At the r²SCAN level, Ga3AlSb4 [P3m1] (+2.25% shear strain between [1-100] and [11-20]) shows an average nearest-neighbour interatomic distance of 2.650 Å, a distance from aluminum to the closest atom in its first coordination shell of 2.655 Å and a first-shell Al bond distance (max.) of 2.686 Å. At the GGA-PBEsol level, ordered Sn0.5Ge0.5S0.25Se0.75 [R-3m] (+2.4% biaxial strain parallel to (0001), zero out-of-plane strain) shows an average nearest-neighbour interatomic distance of 2.869 Å, a distance from selenium to the closest atom in its first coordination shell of 2.845 Å and a first-shell Se bond distance (max.) of 2.985 Å. At the GGA-PBE level, ordered Sn0.0625Ge0.5625Si0.375 [P3m1] (+1% uniaxial deformation along [0001], cell otherwise fixed) shows an average nearest-neighbour interatomic distance of 2.460 Å, a distance from germanium to the closest atom in its first coordination shell of 2.418 Å and a first-shell Ge bond distance (max.) of 2.577 Å. At the GGA-PBEsol level, Ge3Si [P3m1] (+1.8% shear strain between [1-100] and [0001]) shows an average nearest-neighbour interatomic distance of 2.421 Å, a distance from germanium to the closest atom in its first coordination shell of 2.414 Å and a first-shell Ge bond distance (max.) of 2.470 Å.